Computed values

the reaction Rh(C2H4)(Cp)* → Rh(C2H4)* + (Cp)* on Rh(211) by r²SCAN+rVV10//rev-vdW-DF2 (remark: this method puts whole depositions too far uphill; the slab's lower magnetic state isn't used) → ΔrE for separately adsorbed species -0.62 eV
Ge–Si bond cleavage in Ge(SiH₃)(OH)₂-SiH₃ (a cluster model of SiGe) by HF₂⁻ in aqueous solution, microsolvated by 3 extra waters, 1 mol/L etchant, direct reaction without forming an adduct, not the most favorable path found by DLPNO-CCSD(T)/CBS//B3LYP-D4 plus ωB97M-V/SMD solvation (remark: this method missed its lab check; ωB97M-V's barriers for Ge and SiGe are far above those from measured etch rates) → Gibbs energy of activation at 25 °C taken as the largest increase from the reactants or any preceding minimum 143.8 kJ/mol
α-AlF₃(011̄2) at its fivefold-coordinated site, ligand transfer F* + GeCl4 → Cl* + GeFCl3, which hands Cl to a top Al atom (originally bonded to 5 F), surface area of 1.92 nm² per cell by r²SCAN+rVV10 (remark: the ligand ends on another atom) → Cl-Al distance in the product between the atoms that were meant to bond 3.80 Å
Si₂₈B₆P₄O₇₅ model of BPSG with three B and two P for every 14 Si, reaction P-O + HF → P-F + H-O of one molecule with one P-O bond, one site chosen for a low-lying TS, bond length 1.56 Å, attacked P neighbors: 4 O, leaving O neighbors: 1 P + 1 Si, P–O–Si angle: 147° by r²SCAN on r²SCAN+rVV10 geometries (remark: barely checked against measurements; the glass is a bond-switching model; other bonds change too; probably about 0.2 eV too low, to judge by coupled cluster on molecules; the highest of 3 saddles; the H passes by way of another atom; a higher saddle may lie on the way) → relative TS energy ΔETS (w.r.t. the gas-phase reactant and guest-free glass) 0.49 eV, activation barrier ΔE‡ referenced to the molecule's most stable precursor state at the bond 0.76 eV
TiN(111)/orthorhombic Hf₀.₅Zr₀.₅O₂/TiN(111) stack, Zr atom (bonded to 6 O at 2.13 to 2.42 Å; 2.5 Å into the orthorhombic Hf0.5Zr0.5O2 from the electrode's outer plane that the polarization points towards) in a stack by r²SCAN ΔSCF (remark: atoms' shifts narrowly missed their lab check; one small model of the interface; the stack's own moments are left out; a final state screened by an electron from the metal, up to 1 eV under the poorly screened one; the oxide's binding energies are probably too high) → shift in Zr 3d core-electron binding energy (CEBE) on going from ZrF₄ gas (vacuum-level zero) to the solid (Fermi-level zero) -10.37 eV
an extra Al atom in amorphous TiO2, charge +3, mean over cells by r²SCAN+rVV10 on r²SCAN geometries (remark: not checked against measurements; a learned potential made the glass) → energy barrier to migrate 10 Å from the most stable site 2.20 eV
amorphous In-Ga-Zn oxide (In:Ga:Zn = 2:1:3), Ga atom (bonded to 4 O; 2.01 Å from the defect) at an O vacancy (charge 0; the missing O was bonded to 1 In, 1 Ga and 2 Zn; nearest metals Zn at 1.7 Å, In at 1.7 Å, Ga at 2.0 Å, Zn at 2.4 Å and Zn at 3.5 Å) by r²SCAN (remark: not checked against measurements; a learned potential made the glass; it may ionize in a larger cell; includes a lasting rearrangement of the glass; with the core hole its sign may differ) → Ga 1s BE shift (initial state only) vs. mean Ga BE of the defect-free film 0.22 eV, defect-induced initial-state shift in the Ga 1s binding energy of the same atom 0.14 eV
β-Ga₂O₃ (C2/m) containing F_O defects at 6.3×10²⁰ cm⁻³ (1.11% of all O sites), periodic supercell, dopant charge state q = 0, site next to 3 Ga (1 on tetrahedral sites), undoped r2SCAN cell parameters, site point group m, SOC not included by r²SCAN (remark: not checked against measurements; another form is close in energy, and other methods may prefer it) → rms electron–impurity matrix element times supercell volume at momentum transfer 0.56 Å⁻¹, 0.92 eV from the band edge 54 eV Å³
Ga₂O₃ in the amorphous state, O atom (neighbours Ga at 1.86 Å (which has 3 O), Ga at 1.88 Å (5 O), Ga at 1.91 Å (4 O); 2.6 Å from the defect) at an O vacancy holding one H (charge 0; as H on metal; the missing O was bonded to 3 Ga; nearest metals Ga at 1.9 Å, Ga at 2.0 Å, Ga at 3.0 Å, Ga at 3.0 Å and Ga at 3.0 Å) by r²SCAN (remark: not checked against measurements; a learned potential made the glass; this form is never the stable one in HSE06) → isotropic component of the ¹⁷O hyperfine tensor -100 MHz, ¹⁷O hyperfine tensor eigenvalue closest to zero -89.0 MHz, intermediate-magnitude principal value of the ¹⁷O hyperfine tensor -89.0 MHz, ¹⁷O hyperfine coupling Azz (largest-magnitude principal value) -123 MHz
alpha-aluminum(III) oxide [R3̄c, rhombohedral], nearest-neighbor Oᵢ–Oᵢ pair, charge -2, atom: O with 1 O at 1.42 Å and 2 Al at 1.81 Å, part of the defect by r²SCAN → O Bader charge q (ground state) -0.92 e, change in O Bader charge relative to the perfect crystal 0.75 e
MeCp adsorbed on Ir(111) precovered with 5.6 CO per nm², in-plane cell area 1.61 nm² by rev-vdW-DF2 → shortest C–Ir bond length between adsorbate and surface 2.15 Å, longest C-C bond length in the adsorbate 1.50 Å
clean m-ZrO₂(1̄11), C atom (in CHO2; bonded to H and 2 O) of reacted HCOOH (split into CHO2 (on Zr) and H (on O)), surface coverage 0.75 nm⁻² by r²SCAN ΔSCF on r²SCAN+rVV10 geometries (remark: not checked against measurements; other products may be lower; less sure, as electrons probably drifted into a level that the hole pulls down) → C 1s XPS chemical shift with respect to C bound to H and 2 O in gas-phase HCOOH -1.78 eV, final-state (screening) part of the C 1s shift (relative to C bonded to H and 2 O in gaseous HCOOH) -2.22 eV
gaseous Rh(N2), name: (dinitrogen)rhodium by ωB97X-D3(BJ) → Hirshfeld charge q(Rh) 0.07 e, Hirshfeld charge on the dinitrogen ligand -0.07 e, Hirshfeld atomic spin population of rhodium 1.02, Hirshfeld spin population on the dinitrogen ligand -0.03
non-crystalline Si₃N₄ with 4.3 surface NH₂ and 4.3 surface NH per square nanometer, reaction N-H* + MoOF4 → N-MoF4(OH)*, A = 1.16 nm² per cell by HSE06-D3(BJ)//r²SCAN+rVV10 (remark: not checked against measurements; its edge-sharing tetrahedra may be unusually reactive; one patch of a glass that a learned potential made; the slab has a lower form) → final-state energy with products adsorbed, relative to reactants at infinite separation -0.30 eV
one N atom replacing one O atom in amorphous In-Ga-Zn oxide (In:Ga:Zn atomic ratio 1:1:4), avg. over sites by HSE06 (relaxed in HSE06) (remark: a learned potential made the glass; not checked against measurements, and a related check on crystals missed; the RPA puts such levels lower in energy) → transition level (−/+) below Ec 0.83 eV
cubic metallic silver (Ag) [Fm3̄m, cubic], shear plane (001), shear direction [100], remaining stresses zero by RPBE → shear stress (true) at 14% applied shear strain 2.08 GPa